DFT results

According to GGA-PBEsol, ZrTiVN3 [P312] has an elastic constant C13 of 174.9 GPa, an elastic constant C33 of 606.1 GPa, an elastic constant C44 of 148.1 GPa, a highest spin moment of any atom of 1.048 μB, a ν (Hill average) of 0.250 and a longitudinal wave velocity of the polycrystalline aggregate of 8.743 km/s.
According to GGA-PBEsol, LaCo2Al2B [P4/mmm] has an elastic constant C13 of 69.54 GPa, an elastic constant C33 of 193.8 GPa, an elastic constant C44 of 94.14 GPa, a highest spin moment of any atom of 0.527 μB, a ν (Hill average) of 0.238 and a longitudinal wave velocity of the polycrystalline aggregate of 6.178 km/s.
At the GGA-PBEsol level, ordered Fe3Sn0.5Ge0.5 [P4/mmm] shows an elastic constant C13 of 176.1 GPa, an elastic constant C33 of 223.0 GPa, an elastic constant C44 of 111.8 GPa, a highest spin moment of any atom of 2.251 μB, a ν (Hill average) of 0.346 and a longitudinal wave velocity of the polycrystalline aggregate of 5.615 km/s.
According to r²SCAN, SrMg5As4 [P-3m1] has an elastic constant C13 of 27.01 GPa, an elastic constant C33 of 99.93 GPa, an elastic constant C44 of 31.60 GPa, a ν (Hill average) of 0.269, a longitudinal wave velocity of the polycrystalline aggregate of 5.134 km/s and a transverse wave speed cT in a polycrystalline solid of 2.888 km/s.
At the GGA-PBEsol level, In2AlP2As [P3m1] shows an elastic constant C13 of 38.14 GPa, an elastic constant C33 of 129.3 GPa, an elastic constant C44 of 29.91 GPa, a ν (Hill average) of 0.286, an estimated Vickers hardness (empirical correlation) of 5.164 GPa and a longitudinal wave velocity of the polycrystalline aggregate of 5.067 km/s.
According to GGA-PBEsol, GaAl4As4Sb [I-4m2] has an elastic constant C13 of 50.04 GPa, an elastic constant C33 of 100.1 GPa, an elastic constant C44 of 47.21 GPa, a ν (Hill average) of 0.266, an estimated Vickers hardness (empirical correlation) of 5.620 GPa and a longitudinal wave velocity of the polycrystalline aggregate of 5.305 km/s.
At the GGA-PBEsol level, AgAlSiS4 [I-4] shows an elastic constant C13 of 36.01 GPa, an elastic constant C33 of 62.56 GPa, an elastic constant C44 of 32.92 GPa, a ν (Hill average) of 0.266, a longitudinal wave velocity of the polycrystalline aggregate of 4.703 km/s and a transverse wave speed cT in a polycrystalline solid of 2.654 km/s.
At the HSE level, LaPd2Al [R-3m] shows an elastic constant C13 of 62.65 GPa, an elastic constant C33 of 111.6 GPa, an elastic constant C44 of 24.23 GPa, a ν (Hill average) of 0.347, a longitudinal wave velocity of the polycrystalline aggregate of 4.114 km/s and a transverse wave speed cT in a polycrystalline solid of 1.990 km/s.